Ba2Cu2NiF12 (P-1) by r2SCAN+U -> average volume of barium atoms by Bader partitioning 23.3 Å^3, average volume of copper atoms by Bader partitioning 7.1 Å^3, average volume of nickel atoms by Bader partitioning 8.2 Å^3, average volume of fluorine atoms by Bader partitioning 12.9 Å^3
CsKSeS (P3m1) by r2SCAN+rVV10 -> average volume of cesium atoms by Bader partitioning 40.9 Å^3, average volume of potassium atoms by Bader partitioning 22.6 Å^3, average volume of selenium atoms by Bader partitioning 41.8 Å^3, average volume of sulfur atoms by Bader partitioning 36.5 Å^3
MgCoSnF6 (P312) by r2SCAN+U -> average volume of magnesium atoms by Bader partitioning 4.5 Å^3, average volume of cobalt atoms by Bader partitioning 9.3 Å^3, average volume of tin atoms by Bader partitioning 20.0 Å^3, average volume of fluorine atoms by Bader partitioning 15.2 Å^3
YCuAg2 (Cmcm) by DFT-r2SCAN -> average volume of yttrium atoms by Bader partitioning 16.0 Å^3, average volume of copper atoms by Bader partitioning 15.4 Å^3, average volume of silver atoms by Bader partitioning 22.1 Å^3
AgBi2PtO6 (R3) by DFT-r2SCAN -> average volume of silver atoms by Bader partitioning 18.2 Å^3, average volume of bismuth atoms by Bader partitioning 17.8 Å^3, average volume of platinum atoms by Bader partitioning 12.6 Å^3, average volume of oxygen atoms by Bader partitioning 13.0 Å^3
MgMn2O(PO4)2 (Pnma) by r2SCAN+U -> average volume of magnesium atoms by Bader partitioning 5.7 Å^3, average volume of manganese atoms by Bader partitioning 8.1 Å^3, average volume of phosphorus atoms by Bader partitioning 2.7 Å^3, average volume of oxygen atoms by Bader partitioning 14.7 Å^3
Na2Hg2OsO6 (C2/m) by DFT-r2SCAN -> average volume of sodium atoms by Bader partitioning 8.0 Å^3, average volume of mercury atoms by Bader partitioning 27.5 Å^3, average volume of osmium atoms by Bader partitioning 10.4 Å^3, average volume of oxygen atoms by Bader partitioning 15.5 Å^3
Ca2Nb3Ge4 (P2_1/c) by DFT-r2SCAN -> average volume of calcium atoms by Bader partitioning 13.0 Å^3, average volume of niobium atoms by Bader partitioning 17.5 Å^3, average volume of germanium atoms by Bader partitioning 23.6 Å^3
PbCdTeO6 (P-31c) by DFT-r2SCAN -> average volume of lead atoms by Bader partitioning 14.0 Å^3, average volume of cadmium atoms by Bader partitioning 15.0 Å^3, average volume of tellurium atoms by Bader partitioning 8.6 Å^3, average volume of oxygen atoms by Bader partitioning 13.8 Å^3
C14H16O2 (P21) by r2SCAN+rVV10 -> average volume of carbon atoms by Bader partitioning 9.0 Å^3, average volume of hydrogen atoms by Bader partitioning 6.3 Å^3, average volume of oxygen atoms by Bader partitioning 15.4 Å^3
Cs2Li2NpTe4 (C2/m) by r2SCAN+rVV10 -> average volume of cesium atoms by Bader partitioning 39.9 Å^3, average volume of lithium atoms by Bader partitioning 4.0 Å^3, average volume of neptunium atoms by Bader partitioning 22.6 Å^3, average volume of tellurium atoms by Bader partitioning 51.5 Å^3
SrGdAgTe2Se (Cmcm) by r2SCAN+rVV10 -> average volume of silver atoms by Bader partitioning 21.3 Å^3, average volume of strontium atoms by Bader partitioning 20.3 Å^3, average volume of gadolinium atoms by Bader partitioning 18.1 Å^3, average volume of tellurium atoms by Bader partitioning 41.1 Å^3, average volume of selenium atoms by Bader partitioning 30.9 Å^3
MnPaO5 (C2/c) by DFT-r2SCAN -> average volume of manganese atoms by Bader partitioning 6.5 Å^3, average volume of protactinium atoms by Bader partitioning 15.2 Å^3, average volume of oxygen atoms by Bader partitioning 13.5 Å^3
AgCuS2 (Pmmm) by DFT-r2SCAN -> average volume of silver atoms by Bader partitioning 20.3 Å^3, average volume of copper atoms by Bader partitioning 14.6 Å^3, average volume of sulfur atoms by Bader partitioning 22.9 Å^3
La2Cu2O5 (Cc) by r2SCAN+U -> average volume of lanthanum atoms by Bader partitioning 18.1 Å^3, average volume of copper atoms by Bader partitioning 10.0 Å^3, average volume of oxygen atoms by Bader partitioning 12.7 Å^3
LaYAgAu (Amm2) by DFT-r2SCAN -> average volume of lanthanum atoms by Bader partitioning 23.8 Å^3, average volume of yttrium atoms by Bader partitioning 18.0 Å^3, average volume of silver atoms by Bader partitioning 29.5 Å^3, average volume of gold atoms by Bader partitioning 33.3 Å^3
NaNiCo3O8 (C2/m) by r2SCAN+U -> average volume of sodium atoms by Bader partitioning 9.4 Å^3, average volume of nickel atoms by Bader partitioning 6.7 Å^3, average volume of cobalt atoms by Bader partitioning 6.9 Å^3, average volume of oxygen atoms by Bader partitioning 13.3 Å^3
InO(OH) (Pmn2_1) by DFT-r2SCAN -> average volume of indium atoms by Bader partitioning 11.8 Å^3, average volume of oxygen atoms by Bader partitioning 13.5 Å^3, average volume of hydrogen atoms by Bader partitioning 1.3 Å^3
Rb3CoAg2H9 (R-3m) by DFT-r2SCAN -> average volume of rubidium atoms by Bader partitioning 26.8 Å^3, average volume of cobalt atoms by Bader partitioning 10.8 Å^3, average volume of silver atoms by Bader partitioning 21.1 Å^3, average volume of hydrogen atoms by Bader partitioning 8.9 Å^3
K2Pa2Se5 (Cmce) by r2SCAN+rVV10 -> average volume of potassium atoms by Bader partitioning 21.4 Å^3, average volume of protactinium atoms by Bader partitioning 20.3 Å^3, average volume of selenium atoms by Bader partitioning 33.0 Å^3
FeSi (C2/m) by DFT-r2SCAN -> average volume of iron atoms by Bader partitioning 10.9 Å^3, average volume of silicon atoms by Bader partitioning 11.2 Å^3
ZnHSe (C2/m) by r2SCAN+rVV10 -> average volume of zinc atoms by Bader partitioning 13.9 Å^3, average volume of hydrogen atoms by Bader partitioning 9.7 Å^3, average volume of selenium atoms by Bader partitioning 33.8 Å^3
Ag3Ga2Al2 (C2/m) by DFT-r2SCAN -> average volume of silver atoms by Bader partitioning 21.3 Å^3, average volume of gallium atoms by Bader partitioning 17.9 Å^3, average volume of aluminum atoms by Bader partitioning 12.6 Å^3
AgCu3Se2 (C2/m) by DFT-r2SCAN -> average volume of silver atoms by Bader partitioning 19.0 Å^3, average volume of copper atoms by Bader partitioning 12.4 Å^3, average volume of selenium atoms by Bader partitioning 23.7 Å^3